Calculated properties

## Ni4AuIn (space group F-43m), neutral Ni-on-In antisite, 24-atom cell, from the pure elements
optB88-vdW results
remark: not the ground state; doubtful: it includes the strain energy of another functional's geometry
formation enthalpy: 0.4 eV

## In2NAs (space group P1), neutral As vacancy (site 1 of 3), 24-atom cell, from the pure elements
DFT-r2SCAN results
formation enthalpy: 1.7 eV

## Al3Ga3N5As (space group P3m1, #156), neutral fluorine in an interstitial position (F_i), 48-atom cell, μ_i = μ_i(pure element)
DFT-PBEsol results
formation enthalpy: -3.7 eV

## CuPdTl2F6 (space group I4/mmm, #139), neutral missing fluorine atom (VF), 30-atom cell, μ_i = μ_i(pure element)
WC results
remark: doubtful: it includes the strain energy of another functional's geometry
formation enthalpy: 2.8 eV

## Ru2CaSrGe2 (space group P4mm, #99), neutral missing calcium atom (VCa), 24-atom cell, μ_i = μ_i(pure element)
PET-MAD-S 1.6 (machine-learned potential) results
formation enthalpy: 2.2 eV

## Hf3Ge (space group P1), neutral Ge interstitial, 32-atom cell, Ge-rich
DFT-HSE06 results
remark: doubtful: it includes the strain energy of another functional's geometry
formation enthalpy: 1.1 eV

## ceria (cerium dioxide), neutral missing oxygen atom (VO), O-rich environment, 48 atoms per supercell
MACE-MPA-0+D3(BJ) (machine-learned potential) results
formation enthalpy: 2.8 eV

## InGa6P7 (space group Imm2), neutral P vacancy (site 4 of 4), 28-atom cell, from the pure elements
r2SCAN+D3(BJ)-ATM results
formation enthalpy: 3.0 eV

## TiNb2Zn6 (space group P6/mmm), neutral Ti-on-Nb antisite, 27-atom cell, from the pure elements
vdW-DF-cx results
remark: doubtful: it includes the strain energy of another functional's geometry
formation enthalpy: -0.5 eV

## Ga5In3P2As6 (space group C2, #5), neutral gallium antisite on the indium site (GaIn) (next to 3 As and 1 P), 32-atom cell, μ_i = μ_i(pure element)
DFT-PBEsol results
formation enthalpy: -0.3 eV

## Ga40Mo8Ge (space group R-3, #148), neutral boron in an interstitial position (B_i), 49-atom cell, μ_i = μ_i(pure element)
MS1 results
remark: doubtful: it includes the strain energy of another functional's geometry
formation enthalpy: 1.0 eV

## V15W (space group Cmmm), neutral V vacancy (site 1 of 7), 32-atom cell, W-rich
DFT-HSE06 results
remark: doubtful: it includes the strain energy of another functional's geometry
formation enthalpy: 2.9 eV